Within r²SCAN+D3(BJ)-ATM, Sb substituting for Se (site 1 of 2) in Sn3S4Se2 (P3m1) (12.5% Sb) (remark: doubtful: the moment doesn't fit the electron count, so bands are partly filled on this k-mesh) is found to have a total spin magnetic moment of the cell of 0.778 μB and a highest spin magnetic moment among all atomic sites of 0.223 μB. Magnesium at the indium position (site 1 of 2) in ZnIn$_2$GeO$_6$ (No. 146) (on 1 of 8 sublattice sites) was studied in LDA (remark: doubtful), where its total spin magnetic moment of the cell equals 0.432 μB and its highest spin magnetic moment among all atomic sites equals 0.025 μB. Within TASK, a neutral barium vacancy in BaAlSnH (No. 156) (36 atoms/cell) (remark: doubtful: the moment doesn't fit the electron count, so bands are partly filled on this k-mesh) is found to have a total spin magnetic moment of the cell of 1.5 μB and a highest spin magnetic moment among all atomic sites of 0.164 μB. Vanadium at the titanium position (site 2 of 2) in Bi$_2$Ti$_4$O$_{11}$ (No. 12) (on 1 of 8 sublattice sites) was studied in r2SCAN, where its total spin magnetic moment of the cell equals 0.999 μB and its highest spin magnetic moment among all atomic sites equals 0.896 μB. Within LDA, nitrogen at the sulfur position in ordered Li$_2$S$_{0.5}$Se$_{0.5}$ (No. 123) (on 1 of 4 sublattice sites) is found to have a total spin magnetic moment of the cell of 1 μB and a highest spin magnetic moment among all atomic sites of 0.468 μB. Within PBEsol, lithium at the silicon position in reidite (ZrSiO$_4$) (on 1 of 4 sublattice sites) is found to have a total spin magnetic moment of the cell of 3 μB and a highest spin magnetic moment among all atomic sites of 0.432 μB. Within WC, Rh substituting for W in CaWO4 (I41/a) (12.5% Rh) is found to have a total spin magnetic moment of the cell of 1 μB and a highest spin magnetic moment among all atomic sites of 0.386 μB. Pt substituting for Mg in MgO2 (Pa-3) (6.25% Pt) was studied in r2SCAN (remark: doubtful: the cell's symmetry or starting geometry may have kept it from a lower structure), where its total spin magnetic moment of the cell equals 2 μB and its highest spin magnetic moment among all atomic sites equals 1.270 μB. Manganese at the mercury position in HgTe (No. 216) (on 1 of 16 sublattice sites) was studied in r²SCAN+rVV10, where its total spin magnetic moment of the cell equals 4.926 μB and its highest spin magnetic moment among all atomic sites equals 4.455 μB. Within PBEsol, oxygen at the fluorine position in Cs$_2$RbGaF$_6$ (No. 225) (on 1 of 18 sublattice sites) is found to have a total spin magnetic moment of the cell of 1 μB and a highest spin magnetic moment among all atomic sites of 0.807 μB. Within HSEsol, a neutral chlorine vacancy (4-fold site) in Cs$_2$AgCl$_7$ (No. 12) (30 atoms/cell) is found to have a total spin magnetic moment of the cell of 1 μB. Within WC, a neutral sodium-on-strontium antisite defect in Na$_2$SrPbCl$_6$ (No. 146) (40 atoms/cell) is found to have a total spin magnetic moment of the cell of 0.970 μB and a highest spin magnetic moment among all atomic sites of 0.042 μB. Nickel at the lithium position in cation-ordered rock salt Li$_3$NbO$_4$ (on 1 of 12 sublattice sites) was studied in TASK, where its total spin magnetic moment of the cell equals 1.002 μB and its highest spin magnetic moment among all atomic sites equals 1.046 μB. A neutral bismuth vacancy (site 1 of 2) in BaBiO$_3$ (No. 146) (30 atoms/cell) was studied in TASK (remark: doubtful: the moment doesn't fit the electron count, so bands are partly filled on this k-mesh), where its total spin magnetic moment of the cell equals 1.873 μB and its highest spin magnetic moment among all atomic sites equals 0.629 μB. Within LDA, Zn substituting for B (site 2 of 5) in Al2B5N7 (R3m) (20% Zn) (remark: doubtful) is found to have a total spin magnetic moment of the cell of 0.240 μB and a highest spin magnetic moment among all atomic sites of 0.209 μB. Tantalum at the hafnium position in K$_2$PbHfSe$_4$ (No. 10) (on 1 of 4 sublattice sites) was studied in DD-RSH-CAM, where its total spin magnetic moment of the cell equals 1 μB and its highest spin magnetic moment among all atomic sites equals 0.714 μB.